Ta6FeRu (C2/m) / MACE-MPA-0 (machine-learned potential) / formation energy from the elements -0.1 eV/atom
TiCu2 (P6/mmm) / optB86b-vdW / D(E) averaged from about 0.2 eV below to about 0.2 eV above E_F 0.752 states/eV per atom / average band velocity magnitude at E_F 3.926 10⁵ m/s